Calculated properties

Be2Si (Fm-3m) / DFT-PBEsol / mean atomic volume 12 Å^3/atom
ordered Mg0.5Hg0.25Zn0.25S (Cm) / DFT-HSE06 / mean atomic volume 23 Å^3/atom